DFT results

* amorphous InGaZnO4, O atom (bonded to 2 In and 1 Ga at 1.79 to 2.18 Å), quenched, defect-free, sample ID 7: LAK on r2SCAN geometries (remark: such values missed their lab check; a learned potential made the glass) ¹⁷O QCC (C_Q) 3.35 MHz